Simulation summary

Within PET-OMat-S (machine-learned potential), IrCuAl3 (space group P3m1) is found to have a bulk modulus of 132 GPa. Within DFT-PBE, Ge$_{2}$N$_{2}$O (space group Cmc2$_{1}$) is found to have a bulk modulus of 80 GPa.